First-principles data

At the r2SCAN level, Ag2MnTi2S6 (P-31m) shows a G of 18.1 GPa, a Young's modulus of elasticity of 49.6 GPa, a Poisson's ratio of 0.37, a crystal density of 4.41 g/cm³, a bulk modulus −V(∂P/∂V) of 60.9 GPa and a universal elastic anisotropy (A_U) of 3.7. At the r2SCAN+rVV10 level, Ba6PdP (C2/m) shows a G of 7.1 GPa, a Young's modulus of elasticity of 17.8 GPa, a Poisson's ratio of 0.25, a crystal density of 3.83 g/cm³, a bulk modulus −V(∂P/∂V) of 11.4 GPa and a universal elastic anisotropy (A_U) of 0.72. According to r2SCAN, Cu4MnS4 (I-42m) has a G of 33.2 GPa, a Young's modulus of elasticity of 87.8 GPa, a Poisson's ratio of 0.32, a crystal density of 4.79 g/cm³, a bulk modulus −V(∂P/∂V) of 81.9 GPa and a universal elastic anisotropy (A_U) of 0.20. At the r2SCAN level, BaLaZn4 (P6/mmm) shows a G of 8.5 GPa, a Young's modulus of elasticity of 23.8 GPa, a Poisson's ratio of 0.40, a crystal density of 5.86 g/cm³, a bulk modulus −V(∂P/∂V) of 38.8 GPa and a universal elastic anisotropy (A_U) of 3.0. At the r2SCAN level, TiMnGe (P-62m) shows a G of 75.7 GPa, a Young's modulus of elasticity of 186 GPa, a Poisson's ratio of 0.23, a crystal density of 6.37 g/cm³, a bulk modulus −V(∂P/∂V) of 114 GPa and a universal elastic anisotropy (A_U) of 0.37. According to r2SCAN+rVV10, Ba3Zn2As4 (C2/m) has a G of 28.9 GPa, a Young's modulus of elasticity of 71.9 GPa, a Poisson's ratio of 0.24, a crystal density of 5.62 g/cm³, a bulk modulus −V(∂P/∂V) of 46.6 GPa and a universal elastic anisotropy (A_U) of 0.36. At the r2SCAN level, Ag2MgSiSe3S (Cm) shows a G of 15.7 GPa, a Young's modulus of elasticity of 43.1 GPa, a Poisson's ratio of 0.37, a crystal density of 4.60 g/cm³, a bulk modulus −V(∂P/∂V) of 55.6 GPa and a universal elastic anisotropy (A_U) of 0.50. According to r2SCAN+U, Ca2Co3O8 (P-1) has a G of 60.6 GPa, a Young's modulus of elasticity of 160 GPa, a Poisson's ratio of 0.32, a crystal density of 4.43 g/cm³, a bulk modulus −V(∂P/∂V) of 146 GPa and a universal elastic anisotropy (A_U) of 1.1. At the r2SCAN level, La3Mg3Ru2 (C2/m) shows a G of 20.7 GPa, a Young's modulus of elasticity of 53.8 GPa, a Poisson's ratio of 0.30, a crystal density of 5.56 g/cm³, a bulk modulus −V(∂P/∂V) of 44.1 GPa and a universal elastic anisotropy (A_U) of 0.64. According to r2SCAN, HfNiZn2 (Cmcm) has a G of 48.7 GPa, a Young's modulus of elasticity of 131 GPa, a Poisson's ratio of 0.34, a crystal density of 10.3 g/cm³, a bulk modulus −V(∂P/∂V) of 139 GPa and a universal elastic anisotropy (A_U) of 2.1. At the r2SCAN level, YAl2Si2 (P-3m1) shows a G of 46.4 GPa, a Young's modulus of elasticity of 117 GPa, a Poisson's ratio of 0.26, a crystal density of 3.30 g/cm³, a bulk modulus −V(∂P/∂V) of 83.2 GPa and a universal elastic anisotropy (A_U) of 0.57. At the r2SCAN level, ErNiBC (P4/nmm) shows a G of 99.3 GPa, a Young's modulus of elasticity of 251 GPa, a Poisson's ratio of 0.26, a crystal density of 8.82 g/cm³, a bulk modulus −V(∂P/∂V) of 176 GPa and a universal elastic anisotropy (A_U) of 0.24. At the r2SCAN level, Co2Ta9S6 (P-62m) shows a G of 60.0 GPa, a Young's modulus of elasticity of 157 GPa, a Poisson's ratio of 0.31, a crystal density of 10.6 g/cm³, a bulk modulus −V(∂P/∂V) of 138 GPa and a universal elastic anisotropy (A_U) of 0.20. At the r2SCAN level, Zr5MnSb3 (P-62m) shows a G of 60.1 GPa, a Young's modulus of elasticity of 154 GPa, a Poisson's ratio of 0.28, a crystal density of 7.64 g/cm³, a bulk modulus −V(∂P/∂V) of 115 GPa and a universal elastic anisotropy (A_U) of 0.25. At the r2SCAN level, TaNiB3 (Cmcm) shows a G of 126 GPa, a Young's modulus of elasticity of 330 GPa, a Poisson's ratio of 0.31, a crystal density of 10.3 g/cm³, a bulk modulus −V(∂P/∂V) of 293 GPa and a universal elastic anisotropy (A_U) of 2.1. At the r2SCAN level, V2CrCoIr2Al2 (P-4m2) shows a G of 117 GPa, a Young's modulus of elasticity of 297 GPa, a Poisson's ratio of 0.26, a crystal density of 10.3 g/cm³, a bulk modulus −V(∂P/∂V) of 209 GPa and a universal elastic anisotropy (A_U) of 0.40. According to r2SCAN, La3CoAl3Si2 (P-62m) has a G of 45.6 GPa, a Young's modulus of elasticity of 114 GPa, a Poisson's ratio of 0.25, a crystal density of 5.20 g/cm³, a bulk modulus −V(∂P/∂V) of 74.0 GPa and a universal elastic anisotropy (A_U) of 1.2. At the r2SCAN level, MgGaSnS4 (Imma) shows a G of 31.8 GPa, a Young's modulus of elasticity of 83.4 GPa, a Poisson's ratio of 0.31, a crystal density of 3.82 g/cm³, a bulk modulus −V(∂P/∂V) of 73.4 GPa and a universal elastic anisotropy (A_U) of 0.37. At the r2SCAN level, EuPS3 (P2_1/c) shows a G of 18.6 GPa, a Young's modulus of elasticity of 47.3 GPa, a Poisson's ratio of 0.27, a crystal density of 3.97 g/cm³, a bulk modulus −V(∂P/∂V) of 34.1 GPa and a universal elastic anisotropy (A_U) of 0.51. According to r2SCAN+rVV10, La6P3TeS2 (C2/m) has a G of 43.2 GPa, a Young's modulus of elasticity of 109 GPa, a Poisson's ratio of 0.26, a crystal density of 5.55 g/cm³, a bulk modulus −V(∂P/∂V) of 76.3 GPa and a universal elastic anisotropy (A_U) of 1.4. At the r2SCAN level, Y2ScAl3 (P4/mmm) shows a G of 41.7 GPa, a Young's modulus of elasticity of 104 GPa, a Poisson's ratio of 0.25, a crystal density of 3.83 g/cm³, a bulk modulus −V(∂P/∂V) of 69.5 GPa and a universal elastic anisotropy (A_U) of 3.5. At the r2SCAN level, Sr2PtCuN (P4/mmm) shows a G of 39.5 GPa, a Young's modulus of elasticity of 101 GPa, a Poisson's ratio of 0.27, a crystal density of 7.26 g/cm³, a bulk modulus −V(∂P/∂V) of 72.8 GPa and a universal elastic anisotropy (A_U) of 0.75. According to r2SCAN, Y2Ni3Si2 (C2/m) has a G of 56.7 GPa, a Young's modulus of elasticity of 147 GPa, a Poisson's ratio of 0.29, a crystal density of 6.05 g/cm³, a bulk modulus −V(∂P/∂V) of 118 GPa and a universal elastic anisotropy (A_U) of 0.77. According to r2SCAN, Li2PdP2O7 (Imma) has a G of 21.5 GPa, a Young's modulus of elasticity of 52.9 GPa, a Poisson's ratio of 0.23, a crystal density of 3.27 g/cm³, a bulk modulus −V(∂P/∂V) of 27.3 GPa and a universal elastic anisotropy (A_U) of 3.4.